Simulation summary

Task: estimate the HSE result for the Mg₃SeTe₂(010) surface (Cc) (20.0 Å film).
Answer: CBM depth below vacuum 3.1 eV

Task: estimate the GGA-PBEsol result for Au₃Ag (P6₃/mmc).
Answer: average volume per atom 17 Å³ per atom